First-principles data

According to DFT-r2SCAN, tetragonal Pd4Au4Bi [I4/mmm] has a real dielectric function ε1(633 nm) of -8.5 and an ε″(633 nm) of 19. At the DFT-r2SCAN level, tetragonal TaNi6Sn [P4/mmm] shows a real dielectric function ε1(633 nm) of -3.5 and an ε″(633 nm) of 27.